Calculated properties

LAK on r²SCAN geometries predicts that an O atom (bonded to 1 In, 1 Ga and 2 Zn; 2.93 Å from the defect) at interstitial H (charge -1; as a hydroxyl; nearest metals Ga at 2.4 Å, Zn at 2.4 Å, In at 2.7 Å, Ga at 3.0 Å and Ga at 3.0 Å) in amorphous indium gallium zinc oxide with an atomic ratio of In:Ga:Zn = 1:3:2 (remark: such values missed their lab check; a learned potential made the glass; metals trap two of the electrons, and in HSE06 such forms are almost never as stable as charge +1) has a ¹⁷O quadrupole coupling C_Q (eQV_zz/h) of 3.43 MHz.